Computed values

Q: What does HSE06 give for a $\mathrm{Cl_{O}}$ center in cubic yttrium oxide (Ia$\bar{3}$)?
A: The shortest Cl–Y bond length, q = +1 is 2.52 Å, the off-center displacement of Cl (charge state +1) is 0.34 Å, the shortest Cl–Y bond length, q = 0 is 2.53 Å, the off-center displacement of Cl (charge state 0) is 0.35 Å, the shortest Cl–Y bond length, q = -1 is 2.53 Å and the off-center displacement of Cl (charge state -1) is 0.34 Å.